zinc telluride [P6_3/mmc] / OFR2 / electronic DOS in a window of about ±0.4 eV centered on the Fermi energy 0.335 states/eV per atom
YScAu2Ga2 [C2/m] / HSE06 hybrid DFT / electronic DOS in a window of about ±0.4 eV centered on the Fermi energy 0.316 states/eV per atom